Computed values

WC run on W2CrMoO12 [Pmm2] (remark: doubtful: the cell and its end members may not have kept one structure) finished: E_mix (ref. WMoO₆ and WCrO₆, both Amm2) = 20.51 meV atom⁻¹